Simulation summary

Q: What does r2SCAN+rVV10 give for RbTlS₃ (space group P2₁, monoclinic)?
A: The calculated energy gap is 1.22 eV.

Task: estimate the r2SCAN+rVV10 result for AgBiTeSe (space group Pnma, orthorhombic).
Answer: ΔEf -0.20 eV per atom

Q: What does r2SCAN give for MgMn₂NiAs₂ (space group P4̄m2, tetragonal)?
A: The highest magnetic moment on any atom is 3.90 μ_B, the spontaneous magnetization is 0.00 T, the magnitude of the spin polarisation of the Fermi-level density of states is 38 % and the energy by which FM order is favored over the best competing order is -296 meV per magnetic atom.

Task: estimate the r2SCAN+rVV10 result for IrO₃F (space group Imma, orthorhombic).
Answer: volume per atom 13.0 Å^3/atom